{"formula": "Sc2ZrTaNi8Ga4", "sg": "Imm2", "xc": "DFT-PBEsol", "K0 [GPa]": 158}